DFT results

Q: What does DFT (PBEsol) give for La$_{2}$Au(210) surface (Pnma, No. 62)?
A: The electron work function is 3.0 eV.

Task: estimate the r2SCAN+rVV10 result for the (310) surface of A15 Nb3Ge (Pm-3n).
Answer: electron work function 4.0 eV

Task: estimate the r2SCAN meta-GGA result for Zr$_{8}$O$_{2}$N$_{3}$(001) surface (C2/m, No. 12).
Answer: electron work function 4.0 eV

Q: What does r2SCAN+rVV10 give for the (100) surface of Os2GaAl3 (C2)?
A: The electron work function is 4.8 eV.

Task: estimate the r2SCAN meta-GGA result for Zr$_{2}$Ga(10-12) surface (P6$_{3}$/mmc, No. 194).
Answer: electron work function 3.8 eV

Q: What does r2SCAN meta-GGA give for RhSn$_{2}$(211) surface (I4/mcm, No. 140)?
A: The electron work function is 4.4 eV.

Q: What does r2SCAN meta-GGA give for Co$_{3}$Al$_{4}$(01-15) surface (R-3m, No. 166)?
A: The electron work function is 4.4 eV.

Task: estimate the r2SCAN meta-GGA result for CaCoSi$_{2}$(100) surface (P2$_{1}$/m, No. 11) (non-spin-polarized).
Answer: electron work function 2.5 eV

Task: estimate the r2SCAN meta-GGA result for YRu$_{2}$P$_{2}$(001) surface (I4/mmm, No. 139).
Answer: electron work function 2.6 eV

Q: What does r2SCAN meta-GGA give for a (11-21) slab of SmPd2Al3 (P6/mmm, hexagonal)?
A: The electron work function is 4.1 eV.

Task: estimate the r2SCAN meta-GGA result for the (110) surface of Ti8O15 (C2/m).
Answer: electron work function 4.2 eV

Q: What does r2SCAN meta-GGA give for Heusler ScCu$_{2}$Al(331) surface?
A: The electron work function is 3.6 eV.